At the DFT-r2SCAN level, MgZn2GaN3 (space group Cm) shows a ΔE_f of -0.42 eV/atom.

At the DFT-r2SCAN level, ScMn3Si (space group Cmcm) shows a ΔE_f of -0.21 eV/atom.

According to DFT-r2SCAN, ThGaSi (space group P-6m2) has a ΔE_f of -0.63 eV/atom.

According to DFT-r2SCAN, Pd2VGe (space group P6_3/mmc) has a ΔE_f of -0.24 eV/atom.